DFT results

When O vacancy with 2 added H atoms near the amorphous Al$_{2}$O$_{3}$/amorphous SiO$_{2}$ interface (5.2 Å from interface 1 on the amorphous Al$_{2}$O$_{3}$ side) is calculated with HISS (remark: one site in one model; a metastable level in HSE06; the glass itself may hold the carrier; the passivant doesn't stay bonded at the defect; includes a wider rearrangement of the stack; an unsure charge correction; the same calculation in HSE06 missed its lab check), the transition level above valence band of amorphous Al2O3 (+3/+2) is 0.93 eV.